Computed values

Crystal & Symmetry & System & Method & Remark & Result \\
\hline
orthorhombic W2TeO9 & Cmmm & applied [100]–[001] shear of +3% & DFT (PBE) & doubtful & hole conductivity effective mass (directional harmonic mean) 1.690 mₑ \\
tetragonal PbSiS4 & I-4 & - & DFT (PBEsol) & - & cell volume per atom 25 A^3/atom \\
trigonal GeBiSb3Te7 & P3m1 & - & DFT (r2SCAN) & doubtful: it includes the strain energy of another functional's geometry & ΔH_f -0.1 eV per atom \\
trigonal Zn2SSe & P3m1 & -3.6% biaxial strain parallel to (0001), zero out-of-plane strain & DFT (PBEsol) & - & hole conductivity effective mass (directional harmonic mean) 0.320 mₑ; avg. in-plane stress (+ = tension) -7.143 GPa \\
R-Nb2O5 & - & +2% biaxial strain parallel to (001), zero out-of-plane strain & DFT (PBE) & doubtful & E(ε) − E(0) 13.86 meV/atom \\
ZrNb2H4 & I41/a & - & MACE-MPA-0 (machine-learned potential) & - & ΔH_f -0.4 eV per atom \\
MgPbAs2 & P3m1 & - & hybrid DFT (HSE06) & - & calculated E_gap 0.0 eV \\
rhombohedral TiSn3S8 & R-3m & - & SevenNet-l3i5 (machine-learned potential) & - & bulk elastic modulus 38 GPa \\